Computed values

At the LDA level, BiSbSTe$_{2}$ (No. 160) shows an elastic constant C44 of 26.50 GPa and a Poisson's ratio (Hill average) of 0.247. According to PET-OMat-S+D3(BJ) (machine-learned potential), magnesium tin nitride (No. 166) has an elastic constant C44 of 101.7 GPa, a Poisson's ratio (Hill average) of 0.207, a longitudinal speed of sound in a polycrystal of 7.157 km/s, a transverse speed of sound in a polycrystal of 4.349 km/s and an elastic Debye temperature of 639.4 K. At the optB88-vdW level, Pt$_{2}$NBr (No. 115) shows an elastic constant C44 of 17.63 GPa and a Poisson's ratio (Hill average) of 0.390. In experiments on CoFe (Pm-3m), the ordered moment is 2.8 μB (for Fe, ordered alloy, approximate, neutron diffraction and magnetization). At the RPBE level, α′-CoFe shows an elastic constant C44 of 119.8 GPa and a largest spin moment on one atom of 2.831 μB. According to EAM (force field), Fe$_{2}$Co$_{3}$Ni$_{3}$ (No. 99) has an elastic constant C44 of 107.3 GPa, a Poisson's ratio (Hill average) of 0.332, a longitudinal speed of sound in a polycrystal of 5.277 km/s, a transverse speed of sound in a polycrystal of 2.644 km/s and an elastic Debye temperature of 394.9 K. At the MACE-MPA-0 (machine-learned potential) level, Mg2ZrGeO6 (R3) shows an elastic constant C44 of 68.00 GPa, a Poisson's ratio (Hill average) of 0.266, a longitudinal speed of sound in a polycrystal of 7.145 km/s, a transverse speed of sound in a polycrystal of 4.035 km/s and an elastic Debye temperature of 600.8 K. According to SevenNet-0 (machine-learned potential), Sr$_{2}$TiNbO$_{6}$ (No. 123) has an elastic constant C44 of 67.55 GPa. At the PET-OMat-S (machine-learned potential) level, InGaP$_{2}$ (No. 115) (at the lattice parameters of InGaAs$_{2}$) shows an elastic constant C44 of 39.72 GPa, a Poisson's ratio (Hill average) of 0.127, a longitudinal speed of sound in a polycrystal of 4.495 km/s, a transverse speed of sound in a polycrystal of 2.940 km/s and an elastic Debye temperature of 320.9 K. At the PET-OMat-S (machine-learned potential) level, RuFe$_{3}$Sn$_{4}$ (No. 146) shows an elastic constant C44 of 35.72 GPa, a Poisson's ratio (Hill average) of 0.293, a longitudinal speed of sound in a polycrystal of 3.846 km/s, a transverse speed of sound in a polycrystal of 2.079 km/s and an elastic Debye temperature of 267.6 K. According to MACE-MPA-0 (machine-learned potential), CdZn$_{3}$Se$_{2}$Te$_{2}$ (No. 115) has an elastic constant C44 of 24.94 GPa. According to PBEsol, MgRu$_{2}$ (No. 227) has an elastic constant C44 of 64.71 GPa, a largest spin moment on one atom of 0.420 μB and a Poisson's ratio (Hill average) of 0.414. At the PET-OMAD-S (machine-learned potential) level, AuAg3In (R3m) shows an elastic constant C44 of 39.00 GPa, a Poisson's ratio (Hill average) of 0.371, a longitudinal speed of sound in a polycrystal of 3.535 km/s, a transverse speed of sound in a polycrystal of 1.599 km/s and an elastic Debye temperature of 205.4 K. According to PBE, silver perrhenate scheelite has an elastic constant C44 of 4.13 GPa, a Poisson's ratio (Hill average) of 0.424, a longitudinal speed of sound in a polycrystal of 2.315 km/s, a transverse speed of sound in a polycrystal of 0.843 km/s and an elastic Debye temperature of 115.4 K. According to SevenNet-l3i5 (machine-learned potential), Sr2Ni5Cd5 (P-6m2) has an elastic constant C44 of 25.19 GPa. According to SevenNet-0 (machine-learned potential), MgCdSn2O6 (R3) has an elastic constant C44 of 40.35 GPa, a Poisson's ratio (Hill average) of 0.330, a longitudinal speed of sound in a polycrystal of 5.670 km/s, a transverse speed of sound in a polycrystal of 2.854 km/s and an elastic Debye temperature of 409.4 K. At the MACE-MPA-0 (machine-learned potential) level, ZrMoN2 (P-3m1) shows an elastic constant C44 of 124.0 GPa, a Poisson's ratio (Hill average) of 0.323, a longitudinal speed of sound in a polycrystal of 7.327 km/s, a transverse speed of sound in a polycrystal of 3.748 km/s and an elastic Debye temperature of 555.3 K. Experimentally, InSb (F-43m) has a longitudinal speed of sound of 3.59 km/s (293 K), a transverse speed of sound of 1.91 km/s (293 K) and a Debye temperature of 200 K (calorimetric, limit at 0 K). Experimentally, InSb (sphalerite, F-43m) has a Poisson's ratio of 0.27. Experimentally, InSb (zinc blende, F-43m) has a microindentation hardness of 225 kgf/mm² (20 g load, PMT-3 microhardness tester). At the MACE-MPA-0+D3(BJ) (machine-learned potential) level, wurtzite indium(III) antimonide shows an elastic constant C44 of 16.34 GPa, a Poisson's ratio (Hill average) of 0.324, a Vickers hardness (empirical estimate) of 2.666 GPa, a longitudinal speed of sound in a polycrystal of 3.458 km/s, a transverse speed of sound in a polycrystal of 1.766 km/s and an elastic Debye temperature of 180.6 K. According to PET-MAD-S 1.6 (machine-learned potential), CuIn$_{2}$PS$_{2}$ (No. 119) has an elastic constant C44 of 37.14 GPa, a Poisson's ratio (Hill average) of 0.326, a longitudinal speed of sound in a polycrystal of 4.682 km/s, a transverse speed of sound in a polycrystal of 2.382 km/s and an elastic Debye temperature of 280.9 K. At the PET-OMat-S (machine-learned potential) level, HgMgSe$_{2}$ (No. 156) shows an elastic constant C44 of 13.41 GPa, a Poisson's ratio (Hill average) of 0.345, a longitudinal speed of sound in a polycrystal of 3.390 km/s, a transverse speed of sound in a polycrystal of 1.650 km/s and an elastic Debye temperature of 179.9 K. At the PBEsol level, Pd$_{2}$AuBi (No. 225) shows an elastic constant C44 of 48.75 GPa and a Poisson's ratio (Hill average) of 0.416. At the MACE-MPA-0 (machine-learned potential) level, ZnGeSi2P4 (I-4) (remark: doubtful: it relaxed to a cell whose proportions differ from the given one's by over 8%) shows an elastic constant C44 of 11.02 GPa. According to MACE-MPA-0 (machine-learned potential), In2GaSb3 (P3m1) has an elastic constant C44 of 16.34 GPa, a Poisson's ratio (Hill average) of 0.305, a Vickers hardness (empirical estimate) of 2.912 GPa, a longitudinal speed of sound in a polycrystal of 3.564 km/s, a transverse speed of sound in a polycrystal of 1.888 km/s and an elastic Debye temperature of 193.9 K. According to PET-OMat-S (machine-learned potential), ThRu3Si2 (P6/mmm) has an elastic constant C44 of 102.2 GPa, a Poisson's ratio (Hill average) of 0.275, a longitudinal speed of sound in a polycrystal of 5.787 km/s, a transverse speed of sound in a polycrystal of 3.222 km/s and an elastic Debye temperature of 419.0 K. Experimentally, NbC (Fm-3m) has a C44 of 150 GPa (rock salt, single crystal), a Poisson's ratio of 0.22 (298 K) and a Debye temperature of 761 K (calorimetric, per gram-atom of alloy, low-temperature heat capacity). According to r2SCAN, rock-salt NbC (Fm-3m) has an elastic constant C44 of 178.7 GPa, a Poisson's ratio (Hill average) of 0.224, a longitudinal speed of sound in a polycrystal of 8.767 km/s, a transverse speed of sound in a polycrystal of 5.231 km/s and an elastic Debye temperature of 769.2 K.